{"compound": "bare RuAl(110) surface", "system": "O atom (bonded to C, and to Ru of the surface; one of 3 alike) of intact adsorbed Mo(CO)6, coverage 1.00 per nm²", "method": "r²SCAN on r²SCAN+rVV10 geometries", "remark": "at best metastable, as a reacted form is lower", "atoms-in-molecules (AIM) charge on O in the ground state [e]": -1.14, "QTAIM charge of O in the presence of the core hole, including the hole's charge [e]": -0.76, "adsorbate Bader electron gain in the core-hole state (overstates charge transfer)": 0.91, "highest minus lowest initial-state O 1s core-level shift (CLS) among like atoms [eV]": 0.22}
{"compound": "an adlayer of CH3O on Ru(10-11)", "system": "0.93 nm² cell", "method": "rev-vdW-DF2", "surface work function at 1.1 adsorbates/nm² [eV]": 4.55, "mean Bader charge per adsorbate at 1.1 per nm² [e]": -0.46, "surface work function at 3.2 adsorbates/nm² [eV]": 3.97, "mean Bader charge per adsorbate at 3.2 per nm² [e]": -0.49, "surface work function at 4.3 adsorbates/nm² [eV]": 3.87, "mean Bader charge per adsorbate at 4.3 per nm² [e]": -0.48}
{"compound": "magnesium-doped wurtzite ZnO (66.7% of cation sites)", "system": "(0001) film at -3% biaxial strain, one quasi-random Mg32Zn16O48 cell", "method": "PBEsol", "remark": "not checked against measurements", "lattice parameter a [Å]": 3.169, "cell parameter c [Å]": 5.288}
{"compound": "non-crystalline HfO2 with 6.7 surface OH groups per square nanometer", "system": "reaction [C2H3O2]* + Ru(tmm)(CO)3 → [C2H3O2]Ru(tmm)(CO)2* + CO (Ru(tmm)(CO)3 = tricarbonyl(trimethylenemethane)ruthenium) at a full inhibitor layer of acetic acid (bound by AcOH + OH* → C2H3O2* + H2O; 6.7 per nm²), 1.19 nm² cell, gas at 10 Pa", "method": "transition-state theory on ωB97M-V//r²SCAN+rVV10", "remark": "not checked against measurements; an unconfirmed saddle; one patch of a glass that a learned potential made; with estimated vibrations", "log10 of the site-normalized net reaction rate in s⁻¹ at 150 °C, with competing channels neglected": -15.4, "log10 of the site-normalized net reaction rate in s⁻¹ at 250 °C, with competing channels neglected": -12.6, "log10 of the site-normalized net reaction rate in s⁻¹ at 350 °C, with competing channels neglected": -10.6}
{"compound": "the aqueous cleavage of the Si-O bond of SiF2-O in the ring SiF2O(SiH2O)4 (a cluster model of SiO2) by F⁻", "system": "3 further explicit waters, etchant at 1 mol/L, associative path", "method": "ωB97M-V/SMD//B3LYP-D4", "remark": "this method missed its lab check; the change with temperature is unreliable", "ΔG‡(80 °C, largest rise from reactants or any earlier minimum) [kJ/mol]": 50.6, "lg(k/s⁻¹) per bond from Eyring theory at 80 °C and c(etchant) = 1 mol/L": 5.4}
{"compound": "CHC* → CH* + C* step on the tetragonal WSi2(112) surface with Si termination", "method": "harmonic transition-state theory on r²SCAN+rVV10//rev-vdW-DF2", "remark": "the same calculation in rev-vdW-DF2 missed its lab check on barriers; a much lower path may exist", "log10(k_f/s⁻¹) at 200 °C": -9.9, "log10(k_f/s⁻¹) at 300 °C": -5.9, "log10(k_f/s⁻¹) at 400 °C": -3.0}
{"compound": "S substituting for Al at the coincidence interface of Al3Sc(111) with Ru(0001)", "system": "one solute atom per 0.87 nm², matched at 3:13 surface cells, rotated by 16.1°, Ru strained by 2.7% and 2.7%", "method": "r²SCAN", "remark": "not checked against measurements; an idealized interface, with no sites tried inside the Ru; the two sides sheared, so it depends on the coverage; the conductor would break within itself first", "free-surface segregation energy from a substitutional site in bulk Al3Sc (negative if bound) (solute on the Ru fracture surface) [eV]": -2.44}
{"compound": "In-Zn-O in the amorphous phase (In:Zn at. ratio 1:3)", "system": "In atom (neighbours O at 2.04, 2.04, 2.11 and 2.22 Å; nearest metal Zn at 2.96 Å; 2.32 Å from the defect) at an O vacancy (charge +1; the missing O was bonded to 2 In and 1 Zn; nearest metals Zn at 1.8 Å, In at 2.2 Å, In at 2.3 Å, Zn at 3.2 Å and Zn at 3.3 Å)", "method": "HSE06 on r²SCAN geometries", "remark": "a learned potential made the glass; it may ionize in a larger cell; this form is never the stable one in HSE06", "s-orbital spin population in the atom's PAW sphere [electrons]": 0.006, "p-orbital spin population in the atom's PAW sphere [electrons]": 0.006, "n_d↑ − n_d↓ in the atom's PAW sphere [electrons]": 0.004}